At the DFT (r2SCAN) level, monoclinic Cr2Rh6Pd in C2/m shows a ρλ product along the least favorable axis of 9.99 ×10⁻¹⁶ Ω m² and a charge-current spin polarization P_j of 60 %. According to DFT (r2SCAN), La4Ni3Sn8 in Pmm2 has a ρλ product along the least favorable axis of 74.3 ×10⁻¹⁶ Ω m². At the DFT (r2SCAN) level, Ba3GaGe3 in Imm2 shows a ρλ product along the least favorable axis of 296 ×10⁻¹⁶ Ω m². At the DFT (r2SCAN) level, Pb2CuPuS5 in Cmc21 shows a ρλ product along the least favorable axis of 722 ×10⁻¹⁶ Ω m². At the DFT (r2SCAN) level, Mg8Ir2Cu in C2/m shows a ρλ product along the least favorable axis of 18.1 ×10⁻¹⁶ Ω m². According to DFT (r2SCAN), orthorhombic Zr3MnN in Cmcm has a ρλ product along the least favorable axis of 37.8 ×10⁻¹⁶ Ω m². At the DFT (r2SCAN) level, tetragonal Ta5RhIr4 in P4/mmm shows a ρλ product along the least favorable axis of 9.26 ×10⁻¹⁶ Ω m². At the r2SCAN+U level, tetragonal MnIrO4 in I4_1md shows a ρλ product along the least favorable axis of 50.9 ×10⁻¹⁶ Ω m² and a charge-current spin polarization P_j of 86 %. At the DFT (r2SCAN) level, tetragonal Ca2NiRhSi2 in P-4m2 shows a ρλ product along the least favorable axis of 25.1 ×10⁻¹⁶ Ω m² and a charge-current spin polarization P_j of 12 %. According to DFT (r2SCAN), hexagonal Sr3Cu8Sn4 in P6_3mc has a ρλ product along the least favorable axis of 42.2 ×10⁻¹⁶ Ω m². At the DFT (r2SCAN) level, triclinic VCo4Ni2 in P1 shows a ρλ product along the least favorable axis of 18.7 ×10⁻¹⁶ Ω m² and a charge-current spin polarization P_j of 25 %. At the DFT (r2SCAN) level, orthorhombic ScMo5 in Cmmm shows a ρλ product along the least favorable axis of 13.3 ×10⁻¹⁶ Ω m². At the DFT (r2SCAN) level, orthorhombic ScTi3 in Pmmn shows a ρλ product along the least favorable axis of 19.7 ×10⁻¹⁶ Ω m². At the DFT (r2SCAN) level, tetragonal V5GaAl2 in I4/mmm shows a ρλ product along the least favorable axis of 14.9 ×10⁻¹⁶ Ω m². At the DFT (r2SCAN) level, monoclinic Sr4PdAg in C2/c shows a ρλ product along the least favorable axis of 41.9 ×10⁻¹⁶ Ω m². According to DFT (r2SCAN), Mg4Zn3Sn in P4/mmm has a ρλ product along the least favorable axis of 9.98 ×10⁻¹⁶ Ω m².